With RPBE//r2SCAN+rVV10, we obtain for initially bare Al(111), after adsorbing 10.9 F per nm² (0.83 nm² cell) (remark: a rebuilt layer, which a real surface needn't reach; r2SCAN+rVV10 missed its lab check on level shifts) a work function of 5.45 eV and a change in work function from the unmodified surface of 1.43 eV.
Calculations on a freestanding 3.06-nm-thick (111)-oriented thin film of TiN (Fm-3m) (25 atomic planes thick, titanium outermost on each side) with PBEsol on rescaled r2SCAN geometries (remark: this method missed its lab check on elements' work functions) yield a work function of 4.59 eV.